First-principles data

At the PET-OMAD-S (machine-learned potential) level, HfCaNa2Te4 [P2/m, #10] (-0.8% (001) biaxial strain) (remark: without LO-TO splitting) shows a highest zone-center phonon of 208 cm⁻¹.